Calculated properties

With r2SCAN+SOC, we obtain for LuAlSi (Cmcm) (remark: not checked against measurements) a λ of 0.273, a transport electron-phonon coupling constant λtr along a of 0.282, a b-axis transport EPC constant of 0.275, a λtr,c of 0.258 and a logarithmic mean phonon energy, ω_log of 21.0 meV. With RPBE, we obtain for CoPtO2 (R-3m) (remark: not checked against measurements) a λ of 0.0667, a transport electron-phonon coupling constant λtr along a of 0.0742, a λtr,c of 0.0619 and a logarithmic mean phonon energy, ω_log of 14.8 meV.